Simulation summary

Formula  Case  Theory  Calculated lowest direct bandgap [eV]
2H-LiNbS2  at 12 GPa  PBE0@PBE  2.798